{"compound": "ordered Mo₀.₅W₀.₅B₂", "space_group": "#160", "method": "GGA-PBEsol", "density of states within about 0.4 eV of the Fermi level [states/eV per atom]": 0.285, "energy relative to the R-3m order with 14% unlike pairs [meV/atom]": -0.400}